First-principles data

1. In in place of Ge or Si at the interface of SiO2 on Si0.75Ge0.25(001), 1.66×10¹⁴ per cm²: DFT-HSE06 (remark: energies inside the insulator are largely the cost of charging the slab; an idealized interface; this method failed its lab check) dopant energy on the Si sublattice deep inside Si₀.₇₅Ge₀.₂₅, relative to the primary interface site 0.12 eV, solute energy measured from the principal interface site (substitutional for Si, third Si₀.₇₅Ge₀.₂₅ atomic plane) -0.02 eV, solute energy measured from the principal interface site (substitutional for Ge, third Si₀.₇₅Ge₀.₂₅ atomic plane) 0.00 eV
2. CoSi₂(001)/Si₀.₅Ge₀.₅(001) interface with Sb substituted for Ge or Si, 1.62×10¹⁴ per cm²: DFT-HSE06 (remark: a nearly equal site gives another shift; the contact is strongly strained; an idealized interface; the same calculation in r2SCAN failed its lab check) dopant energy on the Ge sublattice deep inside Si₀.₅Ge₀.₅, relative to the primary interface site 0.66 eV, solute energy measured from the principal interface site (substitutional for Si, third Si₀.₅Ge₀.₅ atomic plane) 0.24 eV, total energy with the impurity replacing Ge in the first atomic layer of Si₀.₅Ge₀.₅ minus that with it at the main interface site 0.00 eV, total energy with the impurity replacing Si in the first atomic layer of CoSi₂ minus that with it at the main interface site 0.04 eV, dopant energy on the Si sublattice deep inside CoSi₂, relative to the primary interface site 0.54 eV
3. NiSi₂(110)/Si(110) interface with In substituted for Si, 1.59×10¹⁴ per cm²: DFT-HSE06 (remark: an idealized interface; the same calculation in r2SCAN failed its lab check) E(Si site, interior of Si) − E(main interface site) 1.29 eV, energy difference ΔE (substitutional site in the 3rd Si atomic plane minus main interfacial site) 0.91 eV, ΔE vs. main interface site (Si site, atomic layer 1 of Si) 0.05 eV, total energy with the impurity replacing Si in the first atomic layer of NiSi₂ minus that with it at the main interface site 0.00 eV, dopant energy on the Si sublattice deep inside NiSi₂, relative to the primary interface site 0.24 eV
4. C-for-Si substitution at the TiSi₂(111)/Si(001) interface, TiSi₂ in the C54 phase, 1.12×10¹⁴ per cm²: DFT-r2SCAN (remark: another sort of site lies lower; a lone dopant may differ; an idealized interface; this method failed its lab check) ΔE(X_Si, interface) vs. main interface site 0.75 eV, segregation-profile energy at the Si site in the bulk-like region of C54-TiSi₂, zero at the main interface site 2.71 eV, E(interstitial, bulk C54-TiSi₂) − E(main interface site) 2.02 eV
5. S in place of Si at the interface of TiSi(101) on Si(001), 1.69×10¹⁴ per cm²: DFT-r2SCAN (remark: a nearly equal site gives another shift; a lone dopant may differ; an idealized interface; this method failed its lab check) E(Si site, interior of Si) − E(main interface site) 1.92 eV, E(Si site, 7th Si atomic layer) − E(main interface site) 1.87 eV, energy difference ΔE (substitutional site in the 3rd Si atomic plane minus main interfacial site) 1.07 eV, ΔE vs. main interface site (Si site, atomic layer 1 of Si) 0.61 eV, total energy with the impurity replacing Si in the first atomic layer of TiSi minus that with it at the main interface site 0.04 eV, E(Si site, 2nd TiSi atomic layer) − E(main interface site) 0.00 eV
6. boron replacing silicon at the interface between PtSi(110) and Si(111), 1.3×10¹⁴ per cm²: DFT-HSE06 (remark: an idealized interface; the same calculation in r2SCAN failed its lab check) E(Si site, interior of Si) − E(main interface site) 0.99 eV, energy difference ΔE (substitutional site in the 3rd Si atomic plane minus main interfacial site) 0.58 eV, ΔE vs. main interface site (Si site, atomic layer 1 of Si) 0.00 eV, dopant energy on the Si sublattice deep inside PtSi, relative to the primary interface site 1.19 eV
7. interstitial fluorine segregated at the NiGe(001)/Ge(001) interface, 1.03×10¹⁴ per cm²: DFT-HSE06 (remark: another sort of site lies lower; the contact is strongly strained; an idealized interface; the same calculation in r2SCAN failed its lab check) ΔE (interstitial in Ge bulk minus main interface site) 1.81 eV, ΔE (interface interstitial minus main interface site) 0.00 eV, ΔE (main interface site → interstitial site in bulk NiGe) 3.03 eV
8. Sc substituting for Ni at the NiSi₂(001)/Si(001) interface, 1.69×10¹⁴ per cm²: DFT-r2SCAN (remark: another sort of site lies lower; a lone dopant may differ; an idealized interface; this method failed its lab check) dopant energy on the Si sublattice deep inside NiSi₂, relative to the primary interface site -0.28 eV
9. TiN(001)/Si(001) interface with Te substituted for Si, 1.35×10¹⁴ per cm²: DFT-r2SCAN (remark: a lone dopant may differ; an idealized interface; this method failed its lab check) E(Si site, interior of Si) − E(main interface site) 2.94 eV, E(Si site, 7th Si atomic layer) − E(main interface site) 2.81 eV, energy difference ΔE (substitutional site in the 3rd Si atomic plane minus main interfacial site) 1.69 eV, ΔE vs. main interface site (Si site, atomic layer 1 of Si) 0.00 eV
10. interstitial oxygen segregated at the TiN(001)/Si(001) interface, 1.35×10¹⁴ per cm²: DFT-HSE06 (remark: the contact is strongly strained; an idealized interface; the same calculation in r2SCAN failed its lab check) ΔE (interstitial in Si bulk minus main interface site) 1.64 eV, ΔE (interface interstitial minus main interface site) 0.00 eV, ΔE (main interface site → interstitial site in bulk TiN) 5.50 eV
11. interstitial H at the C49-TiSi₂(010)/Si₀.₅Ge₀.₅(001) interface, 1.62×10¹⁴ per cm²: DFT-r2SCAN (remark: an idealized interface; this method failed its lab check) ΔE (main interface site → interstitial site in bulk Si₀.₅Ge₀.₅) 1.75 eV, ΔE (interface interstitial minus main interface site) 0.00 eV, relative energy of the interstitial in the interior of C49-TiSi₂, with the main interface site as zero 1.05 eV
12. Sn in place of Si at the interface of C49-TiSi2(131) on Si(111), 1.3×10¹⁴ per cm²: DFT-HSE06 (remark: a nearly equal site gives another shift; an idealized interface; the same calculation in r2SCAN failed its lab check) E(Si site, interior of Si) − E(main interface site) 0.36 eV, energy difference ΔE (substitutional site in the 3rd Si atomic plane minus main interfacial site) 0.11 eV, substitutional impurity energy in the second atomic plane of silicon, referenced to the principal interface site 0.00 eV, ΔE vs. main interface site (Si site, atomic layer 1 of Si) 0.06 eV, relative substitution energy, Si site, C49-TiSi₂ bulk, vs. main interface site 1.10 eV
13. Sb_Si at the Al(001)/Si(001) interface, 1.69×10¹⁴ per cm²: DFT-HSE06 (remark: the contact is strongly strained; a lone dopant may differ; an idealized interface; the same calculation in r2SCAN failed its lab check) E(Si site, interior of Si) − E(main interface site) 1.37 eV, energy difference ΔE (substitutional site in the 3rd Si atomic plane minus main interfacial site) 0.63 eV, ΔE vs. main interface site (Si site, atomic layer 1 of Si) 0.00 eV
14. germanium replacing silicon at the interface between TiSi(001) and Si(111), 1.95×10¹⁴ per cm²: DFT-r2SCAN (remark: the contact is strongly strained; an idealized interface; this method failed its lab check) E(Si site, interior of Si) − E(main interface site) 0.09 eV, energy at the substitutional site in the sixth Si atomic layer relative to the main interface site 0.09 eV, energy difference ΔE (substitutional site in the 3rd Si atomic plane minus main interfacial site) 0.09 eV, substitutional impurity energy in the second atomic plane of silicon, referenced to the principal interface site 0.09 eV, ΔE vs. main interface site (Si site, atomic layer 1 of Si) 0.00 eV, total energy with the impurity replacing Si in the first atomic layer of TiSi minus that with it at the main interface site 0.02 eV
15. C in place of Si at the interface of SiO2 on Si(001), abrupt model, 1.69×10¹⁴ per cm²: DFT-HSE06 (remark: energies inside the oxide are probably several eV too high; an idealized interface; this method failed its lab check) E(Si site, interior of Si) − E(main interface site) 0.79 eV, substitutional impurity energy in the second atomic plane of silicon, referenced to the principal interface site 0.00 eV, dopant energy on the Si sublattice deep inside SiO₂, relative to the primary interface site 5.80 eV
16. Ag(110) contact on GaAs(110) with As replaced by O at the interface, 2.2×10¹⁴ per cm²: DFT-HSE06 (remark: an idealized interface; the same calculation in r2SCAN failed its lab check on Si and Ge) dopant energy on the As sublattice deep inside GaAs, relative to the primary interface site 1.45 eV, E(As site, 2nd GaAs atomic layer) − E(main interface site) 0.44 eV, total energy with the impurity replacing As in the first atomic layer of GaAs minus that with it at the main interface site 0.00 eV
17. C49-TiSi₂(010) contact to Si(001) with interstitial hydrogen at the interface, 1.69×10¹⁴ per cm²: DFT-HSE06 (remark: another sort of site lies lower; the contact is strongly strained; an idealized interface; the same calculation in r2SCAN failed its lab check) ΔE (interstitial in Si bulk minus main interface site) 1.64 eV, ΔE (interface interstitial minus main interface site) -0.03 eV, relative energy of the interstitial in the interior of C49-TiSi₂, with the main interface site as zero 0.94 eV
18. As occupying the Si site at the SiO₂/Si(110) boundary, graded model, 1.59×10¹⁴ per cm²: DFT-r2SCAN (remark: another sort of site lies lower; a nearly equal site gives another shift; energies inside the oxide are probably several eV too high; an idealized interface; this method failed its lab check) E(Si site, interior of Si) − E(main interface site) -0.02 eV, E(Si site, 5th atomic layer of Si) − E(main interface site) 0.01 eV, substitutional impurity energy in the second atomic plane of silicon, referenced to the principal interface site 0.00 eV, ΔE vs. main interface site (Si site, atomic layer 1 of Si) 1.24 eV, ΔE(X_O, interface) vs. main interface site -0.17 eV, dopant energy on the O sublattice deep inside SiO₂, relative to the primary interface site 0.97 eV
19. Al substituting for Ge or Si at the Si₀.₅Ge₀.₅/Si(001) heterointerface, 1.69×10¹⁴ per cm²: DFT-r2SCAN (remark: the alloy is an ordered stand-in) E(Si site, interior of Si) − E(main interface site) 0.34 eV, energy at the substitutional site in the sixth Si atomic layer relative to the main interface site 0.33 eV, energy difference ΔE (substitutional site in the 3rd Si atomic plane minus main interfacial site) 0.27 eV, ΔE vs. main interface site (Si site, atomic layer 1 of Si) 0.14 eV, total energy with the impurity replacing Si in the first atomic layer of Si₀.₅Ge₀.₅ minus that with it at the main interface site 0.11 eV, E(Ge site, 2nd Si₀.₅Ge₀.₅ atomic layer) − E(main interface site) 0.05 eV
20. O_As at the As-terminated ErAs(001)/GaAs(001) interface, 1.56×10¹⁴ per cm²: DFT-r2SCAN (remark: a lone dopant may differ; an idealized interface; this method failed its lab check on Si and Ge) dopant energy on the As sublattice deep inside GaAs, relative to the primary interface site 3.03 eV, energy change on moving the impurity from the main interface site to the As site in the 7th atomic layer of GaAs 2.79 eV, solute energy measured from the principal interface site (substitutional for As, third GaAs atomic plane) 1.67 eV, total energy with the impurity replacing As in the first atomic layer of GaAs minus that with it at the main interface site 2.20 eV, total energy with the impurity replacing As in the first atomic layer of ErAs minus that with it at the main interface site 0.00 eV, dopant energy on the As sublattice deep inside ErAs, relative to the primary interface site 1.19 eV
21. Ga in place of Al or In at the interface of In0.5Al0.5As on InP(001), 1.43×10¹⁴ per cm²: DFT-r2SCAN dopant energy on the In sublattice deep inside InP, relative to the primary interface site 0.03 eV, energy change on moving the impurity from the main interface site to the In site in the 7th atomic layer of InP 0.02 eV, solute energy measured from the principal interface site (substitutional for In, third InP atomic plane) 0.00 eV, total energy with the impurity replacing In in the first atomic layer of InP minus that with it at the main interface site 0.01 eV, E(Al site, 2nd In₀.₅Al₀.₅As atomic layer) − E(main interface site) 0.07 eV, dopant energy on the Al sublattice deep inside In₀.₅Al₀.₅As, relative to the primary interface site 0.07 eV
22. interstitial Cu at the C54-TiSi₂(111)/Si(001) interface, 1.12×10¹⁴ per cm²: DFT-r2SCAN (remark: another sort of site lies lower; an idealized interface; this method failed its lab check) ΔE (interstitial in Si bulk minus main interface site) 1.68 eV, ΔE (interface interstitial minus main interface site) 0.00 eV, ΔE vs. main interface site (Si site, atomic layer 1 of Si) -0.36 eV, substitutional impurity energy on the Ti site in the second atomic layer of C54-TiSi₂, relative to the main interface site -0.47 eV, segregation-profile energy at the Si site in the bulk-like region of C54-TiSi₂, zero at the main interface site 1.37 eV, E(interstitial, bulk C54-TiSi₂) − E(main interface site) 1.71 eV
23. Se impurity on a mixed (Ge,Si) site at the interface between NiSi₀.₅Ge₀.₅(10-1) and Si₀.₅Ge₀.₅(111), 1.88×10¹⁴ per cm²: DFT-r2SCAN (remark: an idealized interface; this method failed its lab check) ΔE(X_Si, interface) vs. main interface site 0.63 eV, dopant energy on the Ge sublattice deep inside NiSi₀.₅Ge₀.₅, relative to the primary interface site 1.69 eV
24. carbon replacing silicon at the interface between ZrSi₂(010) and Si(001), 1.69×10¹⁴ per cm²: DFT-r2SCAN (remark: another sort of site lies lower; the contact is strongly strained; a lone dopant may differ; an idealized interface; this method failed its lab check) ΔE (main interface site → interstitial site in bulk ZrSi₂) 0.41 eV, dopant energy on the Si sublattice deep inside ZrSi₂, relative to the primary interface site 1.37 eV
25. Ge/Si₀.₂₅Ge₀.₇₅(001) heterojunction with Li incorporated interstitially at the interface, 1.59×10¹⁴ per cm²: DFT-r2SCAN (remark: the alloy is an ordered stand-in) ΔE (main interface site → interstitial site in bulk Si₀.₂₅Ge₀.₇₅) -0.06 eV, ΔE (interface interstitial minus main interface site) 0.00 eV, ΔE (interstitial in Ge bulk minus main interface site) 0.03 eV
26. tellurium replacing silicon at the interface between TiSi(101) and Si(001), 1.69×10¹⁴ per cm²: DFT-r2SCAN (remark: a nearly equal site gives another shift; a lone dopant may differ; an idealized interface; this method failed its lab check) dopant energy on the Si sublattice deep inside TiSi, relative to the primary interface site 1.46 eV
27. B in place of Ge or Si at the interface of NiSi0.5Ge0.5(010) on Si0.5Ge0.5(001), 1.62×10¹⁴ per cm²: DFT-r2SCAN (remark: an idealized interface; this method failed its lab check) dopant energy on the Ge sublattice deep inside Si₀.₅Ge₀.₅, relative to the primary interface site 0.94 eV, dopant energy on the Si sublattice deep inside Si₀.₅Ge₀.₅, relative to the primary interface site 0.92 eV, energy change on moving the impurity from the main interface site to the Ge site in the 7th atomic layer of Si₀.₅Ge₀.₅ 0.90 eV, solute energy measured from the principal interface site (substitutional for Si, third Si₀.₅Ge₀.₅ atomic plane) 0.66 eV, total energy with the impurity replacing Si in the first atomic layer of Si₀.₅Ge₀.₅ minus that with it at the main interface site 0.92 eV, total energy with the impurity replacing Si in the first atomic layer of NiSi₀.₅Ge₀.₅ minus that with it at the main interface site 0.00 eV
28. NiGe(001)/Ge(001) interface with As substituted for Ge, 1.03×10¹⁴ per cm²: DFT-HSE06 (remark: the contact is strongly strained; an idealized interface; the same calculation in r2SCAN failed its lab check) E(Ge site, interior of Ge) − E(main interface site) 1.05 eV, energy difference ΔE (substitutional site in the 3rd Ge atomic plane minus main interfacial site) 0.28 eV, substitutional impurity energy in the second atomic plane of germanium, referenced to the principal interface site 0.11 eV, ΔE vs. main interface site (Ge site, atomic layer 1 of Ge) 0.00 eV, dopant energy on the Ge sublattice deep inside NiGe, relative to the primary interface site 0.60 eV
29. Pt(001) contact on GaAs(001) with As replaced by O at the interface, 1.56×10¹⁴ per cm²: DFT-HSE06 (remark: a lone dopant may differ; an idealized interface; the same calculation in r2SCAN failed its lab check on Si and Ge) dopant energy on the As sublattice deep inside GaAs, relative to the primary interface site 1.63 eV, energy difference ΔE when replacing As in the fourth GaAs atomic layer, measured from the main interface site 0.74 eV, E(As site, 2nd GaAs atomic layer) − E(main interface site) 0.00 eV
30. nitrogen replacing silicon at the interface between WSi₂(110) and Si(001), 1.12×10¹⁴ per cm²: DFT-r2SCAN (remark: another sort of site lies lower; an idealized interface; this method failed its lab check) ΔE vs. main interface site (Si site, atomic layer 1 of Si) 0.00 eV, total energy with the impurity replacing Si in the first atomic layer of WSi₂ minus that with it at the main interface site 0.19 eV, ΔE (main interface site → interstitial site in bulk WSi₂) 2.97 eV, dopant energy on the Si sublattice deep inside WSi₂, relative to the primary interface site 3.29 eV, dopant energy on the W sublattice deep inside WSi₂, relative to the primary interface site 2.98 eV
31. NiSi₂(111) contact to Si(111) in the type-A epitaxial orientation, with gallium substituted for silicon at the interface, 1.95×10¹⁴ per cm²: DFT-HSE06 (remark: an idealized interface; the same calculation in r2SCAN failed its lab check) E(Si site, interior of Si) − E(main interface site) 0.92 eV, energy difference ΔE (substitutional site in the 3rd Si atomic plane minus main interfacial site) 0.80 eV, total energy with the impurity replacing Si in the first atomic layer of NiSi₂ minus that with it at the main interface site 0.09 eV, solute energy measured from the principal interface site (substitutional for Si, third NiSi₂ atomic plane) 0.00 eV, dopant energy on the Si sublattice deep inside NiSi₂, relative to the primary interface site -0.50 eV
32. Ni in place of Ti at the interface of C49-TiSi2(021) on Si(110), 1.19×10¹⁴ per cm²: DFT-HSE06 (remark: another sort of site lies lower; a nearly equal site gives another shift; the contact is strongly strained; an idealized interface; the same calculation in r2SCAN failed its lab check) ΔE (interface interstitial minus main interface site) -0.53 eV, E(Ti site, 3rd atomic layer of C49-TiSi₂) − E(main interface site) 0.00 eV, relative substitution energy, Ti site, C49-TiSi₂ bulk, vs. main interface site 1.19 eV